{"formula": "Pb3Sn2GeTe6", "sg": "P-3m1", "xc": "r²SCAN+rVV10", "modulus of rigidity [GPa]": 31.4, "Young modulus [GPa]": 77}
{"formula": "LuMgFe8B2", "sg": "P6/mmm", "xc": "r²SCAN", "modulus of rigidity [GPa]": 78, "Young modulus [GPa]": 199}
{"formula": "Ti21W28C34", "sg": "R3", "xc": "r²SCAN", "modulus of rigidity [GPa]": 151.5, "Young modulus [GPa]": 389}
{"formula": "Ba4ZrTi3(BO3)8", "sg": "R-3c", "xc": "r²SCAN+rVV10", "modulus of rigidity [GPa]": 36, "Young modulus [GPa]": 98}
{"formula": "CuAl2O4", "sg": "C2/m", "xc": "r²SCAN+U+rVV10", "modulus of rigidity [GPa]": 38, "Young modulus [GPa]": 101}
{"formula": "Ti2Fe3Co4Si3", "sg": "P-3m1", "xc": "r²SCAN", "modulus of rigidity [GPa]": 116, "Young modulus [GPa]": 298}
{"formula": "Sb2O5", "sg": "C2/c", "xc": "r²SCAN+U", "modulus of rigidity [GPa]": 89.1, "Young modulus [GPa]": 223}
{"formula": "2H-BaNiO3", "xc": "r²SCAN", "modulus of rigidity [GPa]": 29, "Young modulus [GPa]": 80}
{"formula": "Fe2Co4AlGe", "sg": "P4/mmm", "xc": "r²SCAN", "modulus of rigidity [GPa]": 114, "Young modulus [GPa]": 289}
{"formula": "VAl3C3", "sg": "R3m", "xc": "PBEsol", "modulus of rigidity [GPa]": 64, "Young modulus [GPa]": 170}
{"formula": "Mn2NiCuAl2", "sg": "C2/m", "xc": "r²SCAN", "modulus of rigidity [GPa]": 87, "Young modulus [GPa]": 210}
{"formula": "KCu3Mg2Ru2O12", "sg": "Pn-3", "xc": "r²SCAN+U", "modulus of rigidity [GPa]": 94, "Young modulus [GPa]": 239}
{"formula": "SrSi8", "sg": "P-3m1", "xc": "r²SCAN", "modulus of rigidity [GPa]": 59, "Young modulus [GPa]": 142}
{"formula": "Mn2TiSn", "sg": "Fm-3m", "xc": "r²SCAN", "modulus of rigidity [GPa]": 43, "Young modulus [GPa]": 111}
{"formula": "Ac2O2Se", "sg": "I4/mmm", "xc": "r²SCAN+rVV10", "modulus of rigidity [GPa]": 30, "Young modulus [GPa]": 80}
{"formula": "Fe6CoRhPt", "sg": "P-3m1", "xc": "r²SCAN", "modulus of rigidity [GPa]": 87, "Young modulus [GPa]": 228}
{"formula": "Cu3PdO4", "sg": "Cmmm", "xc": "r²SCAN+U", "modulus of rigidity [GPa]": 31, "Young modulus [GPa]": 89}
{"formula": "Mn2CoB4", "sg": "Pmmm", "xc": "r²SCAN", "modulus of rigidity [GPa]": 152, "Young modulus [GPa]": 370}
{"formula": "La2Pd12Si7", "sg": "P-3", "xc": "r²SCAN", "modulus of rigidity [GPa]": 57, "Young modulus [GPa]": 152}
{"formula": "CrTi3Se6S2", "sg": "Cm", "xc": "r²SCAN+rVV10", "modulus of rigidity [GPa]": 23, "Young modulus [GPa]": 57}
{"formula": "h-YMnO3", "sg": "P63cm", "xc": "r²SCAN", "modulus of rigidity [GPa]": 77, "Young modulus [GPa]": 201}
{"formula": "FeCoAl2", "sg": "Imma", "xc": "r²SCAN", "modulus of rigidity [GPa]": 71, "Young modulus [GPa]": 184}
{"formula": "Zn2TeSe", "sg": "Pna21", "xc": "r²SCAN+rVV10", "modulus of rigidity [GPa]": 27, "Young modulus [GPa]": 70}
{"formula": "Ba2LaTi3H3O6", "sg": "P4/mmm", "xc": "r²SCAN", "modulus of rigidity [GPa]": 72, "Young modulus [GPa]": 183}